DFT results

In2GaN3 [P-3m1, trigonal] (at p = 20 GPa) was studied in r2SCAN meta-GGA (remark: without LO-TO splitting), where its highest optical phonon frequency at Γ equals 660 1/cm.

Within DFT (PBEsol), GeSi2C2Sn [I-4m2] is found to have a cell length a of 3.475 Å, a c lattice constant of 15.21 Å, a mass density of 4.910 g cm⁻³ and a mean NN distance of 2.072 Å.

Within r2SCAN meta-GGA, ordered ZnS0.25Se0.75 [I-42m, tetragonal] (uniaxial [001] strain of +1%) (remark: without LO-TO splitting) is found to have a highest optical phonon frequency at Γ of 294 1/cm.

Within DFT (PBEsol), Mn2OSe [P3m1, trigonal] (at p = 1 GPa) is found to have a magnetic moment of 0.80 μB per atom.

Al2CS [I-42d, tetragonal] was studied in DFT (PBEsol), where its m_e* equals 0.32 mₑ.

Sr2CaO3 [P-3m1, trigonal] was studied in HSE06 hybrid DFT, where its largest normal-mode wavenumber at the simulation cell's Brillouin-zone center equals 480.7 1/cm.

ordered TaW0.5Mo0.5N2 [P3m1, trigonal] was studied in r2SCAN meta-GGA, where its enthalpy of formation equals -0.76 eV atom⁻¹.

Fr2AgAsCl6 [Fm-3m] (-2.4% biaxial strain in the (001) plane) was studied in r2SCAN meta-GGA, where its E_strained − E_unstrained equals 5.696 meV per atom and its average in-plane normal stress (+ tensile, − compressive) equals -1.426 GPa.

Within DD-r2SCANH, BaMgBiH [P4/nmm, tetragonal] is found to have a calculated direct band gap of 1.911 eV.

Within GFN1-xTB (tight binding), B2AsP [Cm] is found to have a calculated E_g of 2.12 eV.

CsAcSe2 [P63/mmc, hexagonal] was studied in DFT (PBEsol), where its enthalpy of formation equals -1.79 eV atom⁻¹.

Within DFT (PBEsol), InAl4As3Bi2 [Imm2, orthorhombic] is found to have a bulk modulus of 55 GPa.